Calculated properties

Calculations on WZ InP (under uniaxial strain of -1.6% in the [11̄00] direction) with SevenNet-l3i5 (machine-learned potential) yield a lowest q = 0 optical phonon frequency ν_opt (minus sign if imaginary) of 68.88 cm-1.

With r2SCAN, we obtain for ZrSnGe₄Si₂O₁₆ in Cm, no. 8 (under uniaxial strain of -1.6% in the [001] direction) a theoretical E_gap of 2.9 eV.

With PBEsol, we obtain for Cd₃ZnS₄ in P4̄3m, no. 215 (biaxial ε_∥ = +0.5%, (001) plane) an E_strain of 0.204 meV per atom and an average in-plane stress (tensile positive) of 0.284 GPa.

Calculations on SnSi5 in P21/m (-2% biaxial strain in the (001) plane) with GFN1-xTB (tight binding) yield an atomic volume of 23 Å³/atom.

Calculations on MnFePtNi₅ in Immm, no. 71 (under uniaxial strain of +2% in the [001] direction) with PBEsol yield a net magnetization of 1.2 μB per atom.

With Stillinger-Weber (force field), we obtain for a free-standing 2D crystal of WMoSe₄ (uniaxial ΔL/L_0 = +2.25% along the in-plane direction orthogonal to a shortest lattice vector) (remark: without LO-TO splitting) a highest-frequency Γ mode without LO–TO splitting of 391 cm-1.

With PBEsol, we obtain for Ga₃ScO₆ in Cm, no. 8 (fixed Ga₃AlO₆ cell) an average nearest-neighbor distance of 1.879 Å and a mean bond length between the Sc site and its 4 nearest neighbours of 1.913 Å.

Calculations on MgScTe₂I in I4̄m2, no. 119 with PBE yield a directionally averaged hole effective mass (harmonic mean) of 1.140 m0.

Calculations on InGa₂AlO₆ in Cm, no. 8 with PBE yield a ΔH_f of -2.0 eV per atom.

Calculations on SnSi4 in R3m with r2SCAN+rVV10 yield an atomic volume of 23 Å³/atom.

Calculations on PbGe₇ in I4̄2m, no. 121 with r2SCAN yield a DOS near E_F (about ±0.2 eV) of 0.031 states/eV per atom.

With PBE, we obtain for ScSr₂BiO₆ in Imm2, no. 44 an atomic volume of 14 Å³/atom.

Calculations on Pb₂SSe in R3̄m, no. 166 with PBE yield a bulk modulus B_0 of 50 GPa.

With PBE, we obtain for MgZn2O3 in Cm (-1% uniaxial strain along [010]) a directionally averaged hole effective mass (harmonic mean) of 0.704 m0, an E_strain of 0.505 meV per atom and a uniaxial stress (tension positive) of -1.232 GPa.

With PBEsol, we obtain for TiSi₂N₄ in Pm, no. 6 (10 GPa) a length of lattice vector a of 7.595 Å, a lattice constant b of 2.956 Å, a lattice constant c of 8.029 Å, a density ρ of 3.540 g/cm^3, an average nearest-neighbor distance of 1.741 Å and a mean bond length between the Ti site and its 4 nearest neighbours of 1.869 Å.

Calculations on VPtSe₄ in P2/m, no. 10 with PBE+D3(BJ) yield a DOS near E_F (about ±0.2 eV) of 0.500 states/eV per atom, a DOS spin polarization near E_F of 59.67 % and a highest spin moment of any atom of 1.340 Bohr magnetons.

With PET-OMat-S (machine-learned potential), we obtain for PtNi₃Al₄ in P4/mmm, no. 123 (biaxial ε_∥ = -1%, (100) plane) an E_strain of 0.854 meV per atom and an average in-plane stress (tensile positive) of -1.065 GPa.

With SevenNet-l3i5 (machine-learned potential), we obtain for HfNbTi₂O₈ in Cm, no. 8 a bulk modulus B_0 of 163 GPa.

With PET-MAD-S 1.6+D3(BJ) (machine-learned potential), we obtain for KLiAu₂S₂ in Amm2, no. 38 (+1.6% biaxial strain parallel to (001), zero out-of-plane strain) an E_strain of 1.829 meV per atom and an average in-plane stress (tensile positive) of 0.735 GPa.

Calculations on ZrTi₃Se₈ in Cmmm, no. 65 with PBE yield a lowest q = 0 optical phonon frequency ν_opt (minus sign if imaginary) of 28.84 cm-1.

Calculations on Ba₂ZrNbO₆ in P4/mmm, no. 123 (under uniaxial strain of -1% in the [100] direction) with MACE-MPA-0 (machine-learned potential) yield an E_strain of 1.170 meV per atom and a uniaxial stress (tension positive) of -2.556 GPa.

With r2SCAN+D3(BJ), we obtain for WHfS₃Se in P3m1, no. 156 (remark: doubtful) a DOS near E_F (about ±0.2 eV) of 0.165 states/eV per atom.

With PBE, we obtain for Mg₅ZnO₆ in P2/m, no. 10 (under uniaxial strain of -2.4% in the [001] direction) an E_strain of 5.512 meV per atom and a uniaxial stress (tension positive) of -7.347 GPa.

Calculations on GaAl in P3̄m1, no. 164 (biaxial ε_∥ = +2.4%, (0001) plane) with PBE yield a length of lattice vector a of 2.990 Å, a lattice constant c of 14.10 Å, a density ρ of 4.413 g/cm^3, an average nearest-neighbor distance of 2.887 Å, a shortest Al–neighbor distance in the first coordination shell of 2.848 Å and a largest Al–ligand distance in the first coordination shell of 2.990 Å.

With PBEsol, we obtain for Cs₂CuBiI₆ in P4/mmm, no. 123 a length of lattice vector a of 5.985 Å, a lattice constant c of 11.49 Å, a density ρ of 5.245 g/cm^3 and an average nearest-neighbor distance of 3.076 Å.

With rev-vdW-DF2, we obtain for InScAsI in P6̄m2, no. 187 (1 GPa) an atomic volume of 30 Å³/atom.

Calculations on PbTi₂SnO₆ in P4mm, no. 99 (biaxial ε_∥ = +0.75%, (110) plane) with HSEsol yield a theoretical E_gap of 2.0 eV.

With PET-OMat-S+D3(BJ) (machine-learned potential), we obtain for diamond (C) (biaxial ε_∥ = +1%, (110) plane) a lowest q = 0 optical phonon frequency ν_opt (minus sign if imaginary) of 1226 cm-1.

Calculations on InGaAl2P4 in R3m (-1% biaxial strain in the (0001) plane) with PBEsol yield an out-of-plane strain ε_⊥ for the (0001) orientation of 0.562 %.

Calculations on Nb₃AsP₂ in Cm, no. 8 (biaxial ε_∥ = +1.5%, (001) plane) with PET-OMAD-S (machine-learned potential) yield an E_strain of 5.659 meV per atom and an average in-plane stress (tensile positive) of 3.760 GPa.

Calculations on ZnAl6SiN8 in Pm with r2SCAN (remark: doubtful: it includes the strain energy of another functional's geometry) yield a ΔH_f of -1.4 eV per atom.

With PBEsol, we obtain for L12 ZrRh₃ in Pm3̄m, no. 221 a lowest q = 0 optical phonon frequency ν_opt (minus sign if imaginary) of 157.2 cm-1.